Simulation summary

r²SCAN gives ZnCuF4 in P21/c a D_calc of 4.96 g/cc and a cohesion energy of 3.69 eV atom⁻¹.

r²SCAN gives Co2MnC in Cmcm a largest local moment of 3.90 μ_B, a net magnetization of 0.00 T, an absolute spin polarisation at the Fermi level of 0.0 % and an E(lowest non-FM order) − E(FM) of -25 meV per magnetic atom.

r2SCAN+U+rVV10 gives MoTiBr2Cl4 in C2/m a net magnetic moment μ of 0.00 μB per atom.

r²SCAN predicts that T′-La2CuO4 in I4/mmm has a formation energy per atom of -2.84 eV atom⁻¹.